Simulation summary

At the rev-vdW-DF2 level, Fe on B's site in free-standing monolayer h-BN (remark: depends on the cell's size; not checked against measurements) shows an E_form (neutral, ref. bcc Fe and α-B) of 6.39 eV. At the rev-vdW-DF2 level, Sc on S's site in free-standing monolayer 2H-MoS2 (remark: a lower bound, as the guest's own compounds aren't counted; not checked against measurements) shows a formation enthalpy of the neutral defect, ΔHf(q = 0), Mo-rich, Sc chemical potential set by hcp Sc of 0.44 eV and a formation enthalpy of the neutral defect, ΔHf(q = 0), S-rich, Sc chemical potential set by hcp Sc of 1.78 eV. According to HSE06, Cd on W's site in free-standing monolayer 2H-WS2 (remark: a lower bound, as the guest's own compounds aren't counted; not checked against measurements) has a formation enthalpy of the neutral defect, ΔHf(q = 0), W-rich, Cd chemical potential set by hcp Cd of 6.30 eV and a formation enthalpy of the neutral defect, ΔHf(q = 0), S-rich, Cd chemical potential set by hcp Cd of 3.55 eV. At the r2SCAN+rVV10 level, the F adatom on free-standing monolayer SnSe (puckered) (remark: not checked against measurements) shows an E^f[D^0] with F2(g) as the reservoir of -2.55 eV.